DFT results

## tetragonal CoGa3 (001)/orthorhombic RbO (001)
r2SCAN+rVV10 results
remark: this method failed a lab check: work of separation
interface separation energy: 0.52 J m⁻²